Computed values

Formula, Case, Theory, Remark, Calculated bandgap energy [eV]
TiO₂ in the rutile structure with Gd on 2 of the Ti sites and 1 O site left vacant in 12 formula units, "lowest arrangement found, stress-free, space group P1", DD-PBE0 on r²SCAN+rVV10 geometries, not checked against measurements; the rutile cell is partly reconstructed; the rutile cell can't hold a distortion that may lower it; 4f levels left out, 3.65